gaseous As(OMe)3 was studied in PBE0-D3(BJ), where its smallest As-O interatomic distance, central atom to ligand equals 1.757 Å, its longest As-O bond length, centre to ligand equals 1.790 Å, its intrinsic atomic orbital (IAO) charge of the central As atom equals 1.25 e and its net Bader charge on the As center equals 1.81 e.

Within r2SCAN+rVV10, ZrO2:Y (Pca2₁, 6.25% cation-site substitution, 1.56% of O sites vacant for charge balance) (Zr30Y2O63 SQS (one configuration), (001) film strained biaxially by -1%, collective polarization reversal, anions crossing the cation planes, Pbcm-mediated) (remark: this method missed its lab check; real films switch at far lower fields) is found to have a theoretical intrinsic coercivity from the steepest slope of the polarization-reversal path, forward of 15.5 MV/cm and an E_c,int from the path's maximum slope, backward direction of 14.4 MV/cm.

substitutional Mo on the Hf site in freestanding 1T-HfS2 monolayer was studied in dielectric-dependent range-separated hybrid r2SCAN (remark: such values missed their lab check), where its (2+/+) CTL above the VBM equals 0.28 eV, its (2+/+) CTL below the CBM equals 2.78 eV, its (+2/+1) charge transition level relative to the vacuum level equals -7.22 eV, its (+/0) CTL above the VBM equals 0.75 eV, its (+/0) CTL below the CBM equals 2.30 eV and its (+1/0) charge transition level relative to the vacuum level equals -6.74 eV.

Within r2SCAN+rVV10, the reaction [C6H5O3P]H* + MoCl5 → [C6H5O3P]MoCl4* + HCl at a full inhibitor layer of phenylphosphonic acid (bound by PhPO3H2 + OH* → PC6H6O3* + H2O; 3.4 per nm²), less one molecule per cell, on amorphous SiO2 with 4.1 OH per nm² (1.45 nm² cell) (remark: not checked against measurements; a chelated product may be lower; one patch of a glass that a learned potential made; the slab has a lower form) is found to have an E(separated products) − E(separated reactants) of 0.47 eV.